DFT results

compound & case & method & remark & transition level above valence band of 3C-SiC (+1/0) [eV] \\
\hline
Si dangling bond backed by C_2O in the interface region of SiO$_{2}$ on the 3C-SiC(001) substrate & 0.8 Å into the 3C-SiC from interface 1 & HISS & one site in one model; the same calculation in HSE06 failed its lab check & 2.00 \\